With WC, we obtain for Ca2MgF6 (calcium magnesium fluoride) (I4/mmm) a directionally averaged hole effective mass (harmonic mean) of 3.247 m₀, an elastic stiffness coefficient c11 of 182.9 GPa, an elastic stiffness coefficient c12 of 16.84 GPa, an elastic stiffness coefficient c13 of 55.06 GPa and an elastic stiffness coefficient c33 of 90.89 GPa.

Calculations on Zn3HgW2O8 (zinc mercury tungsten oxide) (P1) with DFT-r2SCAN yield a directionally averaged hole effective mass (harmonic mean) of 0.602 m₀ and a maximum zone-centre vibrational frequency of the computational cell of 907.3 cm⁻¹.